| Crystal | Symmetry | System | Functional | Remark | Spin polarisation near the Fermi level [%] | Largest local magnetic moment (spin contribution) [μ_B] |
|---|---|---|---|---|---|---|
| O6ReScSr2 | Fm-3m | - | r²SCAN | doubtful | 89.12 | 1.557 |
| Mn2Fe2Pt2CoNi | Pm | 1 + 1 superlattice | LAK | - | -38.88 | 3.602 |